Crystal	Case	Method	Remark	Result
near-interface Ga dangling bond (three N neighbours) with an extra H, HfO2 on GaN(0001)	0.7 Å deep in GaN, interface 1, Ga-face (0001) GaN/HfO2	DFT-r2SCAN	one site in one model; a lower structure may be missing; not checked against measurements	binding energy relative to an isolated H atom with the Fermi level at midgap of GaN (positive = bound) 2.53 eV; hydrogen binding energy referenced to the isolated atom in the n-type limit (Fermi energy at the CBM of GaN, positive if favorable) 3.54 eV
W on Ga's site with added H near the interface of amorphous SiO2 on β-Ga2O3(-201)	2.6 Å into β-Ga2O3 from interface 1	HISS	one site in one model; not checked against measurements	binding energy E_b referenced to an isolated H atom, positive for a bound state, with the defect charge unchanged at +3 3.25 eV; binding energy E_b referenced to an isolated H atom, positive for a bound state, with the defect charge unchanged at +2 2.29 eV; binding energy (positive if bound) relative to a free H atom (Fermi level at the VBM of β-Ga2O3) 4.96 eV; binding energy (positive if bound) relative to a free H atom (Fermi level at mid-gap of β-Ga2O3) 2.64 eV
near-interface Si DB (three Si back bonds) with extra H in HfSiO4/Si(001)	0.6 Å from the bottom HfSiO4/Si(001) interface (interface 2), on the Si side	DFT-HSE06	one site in one model; a lower structure may be missing; this method missed its lab check	binding energy E_b referenced to an isolated H atom, positive for a bound state, with the defect charge unchanged at 0 3.45 eV; H detachment energy to a free atom (electron chemical potential at the Si valence band top, positive if bound) 3.36 eV; energy required to remove H as a free atom with E_F at the center of the Si bandgap 3.45 eV; binding energy E_b with respect to a free H atom (E_F at the Si CBM, E_b > 0 if bound) 3.18 eV
N on O's site with added H near the interface of amorphous Al2O3 on β-Ga2O3(-201)	1.1 Å into β-Ga2O3 from interface 1	DFT-r2SCAN	one site in one model; the passivant doesn't stay bonded at the defect; includes a wider rearrangement of the stack; not checked against measurements	binding energy (positive if bound) relative to a free H atom (Fermi level at the VBM of β-Ga2O3) 4.99 eV
N_O-H complex near the a-HfO2/a-In3GaZn2O8 interface	0.5 Å from interface 1 on the amorphous In3GaZn2O8 side	DFT-HSE06	one site in one model; not checked against measurements	binding energy E_b referenced to an isolated H atom, positive for a bound state, with the defect charge unchanged at 0 4.63 eV
V_O + H near the interface of a-La2O3 on a-SiO2	6.1 Å from interface 1 on the amorphous La2O3 side	HISS	one site in one model; a nearby site is lower; a lower state of another sort isn't counted; a lower structure may be missing; the passivant doesn't stay bonded at the defect; its depth differs with its charge; not checked against measurements	binding energy E_b referenced to an isolated H atom, positive for a bound state, with the defect charge unchanged at +2 2.66 eV; detachment energy of hydrogen as a free atom when the Fermi level lies at the valence band edge of amorphous La2O3 6.53 eV; binding energy of H relative to a free H atom (positive if bound), Fermi level at midgap of amorphous La2O3 3.85 eV
Si on Ga's site with added H near the interface of Al2O3 on Al0.25Ga0.75N(0001)	3.4 Å deep in Al0.25Ga0.75N, interface 1, Ga-face (0001) Al0.25Ga0.75N/Al2O3	DFT-r2SCAN	one site in one model; the passivant doesn't stay bonded at the defect; not checked against measurements	binding energy E_b referenced to an isolated H atom, positive for a bound state, with the defect charge unchanged at +1 0.13 eV; binding energy relative to an isolated H atom (positive if bound) with the Fermi level at the valence band maximum of Al0.25Ga0.75N 2.47 eV; binding energy relative to an isolated H atom with the Fermi level at midgap of Al0.25Ga0.75N (positive = bound) 1.02 eV
N on Si's site with added H near the interface of Si3N4 on Si(001)	9.0 Å into the Si from interface 2	DFT-r2SCAN	one site in one model; the passivant doesn't stay bonded at the defect; not checked against measurements	binding energy E_b referenced to an isolated H atom, positive for a bound state, with the defect charge unchanged at 0 3.01 eV; H detachment energy to a free atom (electron chemical potential at the Si valence band top, positive if bound) 3.01 eV; energy required to remove H as a free atom with E_F at the center of the Si bandgap 3.01 eV; binding energy E_b with respect to a free H atom (E_F at the Si CBM, E_b > 0 if bound) 2.88 eV
(V_O + H) near the interface of amorphous SiO2 with overlying monoclinic HfO2(001)	d = 0.7 Å from interface 1 into m-HfO2	DFT-r2SCAN	one site in one model; not checked against measurements	binding energy E_b referenced to an isolated H atom, positive for a bound state, with the defect charge unchanged at +1 3.77 eV
Au_Si associated with H near the HfO2/SiO2/Si0.75Ge0.25(001) interface, Si0.75Ge0.25 strained to Si	3.0 Å deep in Si0.75Ge0.25, from interface 1 at its top (001) face bordering SiO2	DFT-r2SCAN	one site in one model; not checked against measurements	binding energy E_b referenced to an isolated H atom, positive for a bound state, with the defect charge unchanged at 0 2.16 eV; binding energy E_b referenced to an isolated H atom, positive for a bound state, with the defect charge unchanged at -1 1.90 eV; binding energy E_b referenced to an isolated H atom, positive for a bound state, with the defect charge unchanged at -2 1.88 eV; binding energy relative to an isolated H atom (positive if bound) with the Fermi level at the valence band maximum of Si0.75Ge0.25 2.16 eV; binding energy relative to an isolated H atom with the Fermi level at midgap of Si0.75Ge0.25 (positive = bound) 1.99 eV; hydrogen binding energy referenced to the isolated atom in the n-type limit (Fermi energy at the CBM of Si0.75Ge0.25, positive if favorable) 1.90 eV
C on Si's site with added H near the interface of SiO2 on the polar faces of 4H-SiC	6.4 Å into the 4H-SiC from interface 2, the C face, (000-1), of 4H-SiC against SiO2	DFT-r2SCAN	one site in one model; the passivant doesn't stay bonded at the defect; not checked against measurements	binding energy E_b referenced to an isolated H atom, positive for a bound state, with the defect charge unchanged at 0 1.73 eV; energy gained on binding a free H atom with the Fermi level at the top of the 4H-SiC valence band 2.87 eV; binding energy with respect to free atomic hydrogen for a mid-gap Fermi level in 4H-SiC (positive means favourable) 1.73 eV
C_O-H complex near the a-HfO2/a-InGa3Zn2O8 interface	1.9 Å from interface 1 on the amorphous InGa3Zn2O8 side	DFT-HSE06	one site in one model; includes a wider rearrangement of the stack; an unsure charge correction; the passivant doesn't stay bonded at the defect; its depth differs with its charge; not checked against measurements	binding energy of H relative to a free H atom (positive if bound), Fermi level at the CBM of amorphous InGa3Zn2O8 2.57 eV
O-site C complexed with added H near the boundary between amorphous Al2O3 and the (001) face of bixbyite In2O3	0.4 Å from interface 1 on the amorphous Al2O3 side	DFT-HSE06	one site in one model; includes a wider rearrangement of the stack; the passivant doesn't stay bonded at the defect; an unsure charge correction; not checked against measurements	binding energy E_b referenced to an isolated H atom, positive for a bound state, with the defect charge unchanged at +5 4.68 eV; hydrogen binding energy referenced to the isolated atom in the n-type limit (Fermi energy at the CBM of bixbyite In2O3, positive if favorable) 3.19 eV
Si₂=N• dangling bond with added H near the polar-face Si3N4/Al0.25Ga0.75N interface	d = 3.3 Å into a-Si3N4 from the metal-polar (0001) Al0.25Ga0.75N interface (#1)	DFT-HSE06	one site in one model; a lower structure may be missing; not checked against measurements	binding energy E_b referenced to an isolated H atom, positive for a bound state, with the defect charge unchanged at 0 4.79 eV; binding energy relative to an isolated H atom (positive if bound) with the Fermi level at the valence band maximum of Al0.25Ga0.75N 4.50 eV
a Si vacancy with added H near the interface of pseudomorphic Si0.5Ge0.5 on Si(001)	3.4 Å into the Si from interface 1	HISS	one site in one model; not checked against measurements	binding energy E_b referenced to an isolated H atom, positive for a bound state, with the defect charge unchanged at +1 3.19 eV; binding energy E_b referenced to an isolated H atom, positive for a bound state, with the defect charge unchanged at 0 3.37 eV; binding energy E_b referenced to an isolated H atom, positive for a bound state, with the defect charge unchanged at -2 2.89 eV; binding energy relative to an isolated H atom (positive if bound) with the Fermi level at the valence band maximum of Si0.5Ge0.5 3.37 eV; hydrogen binding energy referenced to the isolated atom in the n-type limit (Fermi energy at the CBM of Si0.5Ge0.5, positive if favorable) 2.89 eV
Fe_Ga-H complex near the a-SiO2/a-InGaZnO4 interface	2.6 Å from interface 1 on the amorphous InGaZnO4 side	HISS	one site in one model; not checked against measurements	binding energy E_b referenced to an isolated H atom, positive for a bound state, with the defect charge unchanged at +1 5.28 eV; binding energy E_b referenced to an isolated H atom, positive for a bound state, with the defect charge unchanged at 0 2.75 eV; binding energy of H relative to a free H atom (positive if bound), Fermi level at midgap of amorphous InGaZnO4 4.33 eV; binding energy of H relative to a free H atom (positive if bound), Fermi level at the CBM of amorphous InGaZnO4 2.75 eV